Calculated properties

HSE run on C on O's site with added H near the interface of amorphous SiO2 on amorphous InGaZnO4, 4.0 Å into the amorphous InGaZnO4 from interface 1 (remark: one site in one model; the glass itself may hold the carrier; the passivant doesn't stay bonded at the defect; includes a wider rearrangement of the stack; an unsure charge correction; its depth differs with its charge; this method missed its lab check) finished: thermodynamic transition level ε(+7/+5) relative to the valence band maximum of amorphous InGaZnO4 = 2.50 eV
HISS run on O vacancy with 2 of its neighboring O swapped for 2 N, near the a-Al2O3/a-InGaZnO4 interface, at a depth of 5.1 Å in amorphous Al2O3 from interface 1 (remark: one site in one model; the defect moves or rebonds away from this site; includes a wider rearrangement of the stack; an unsure charge correction; the same calculation in HSE06 missed its lab check) finished: thermodynamic transition level ε(+5/+3) relative to the valence band maximum of amorphous InGaZnO4 = 2.08 eV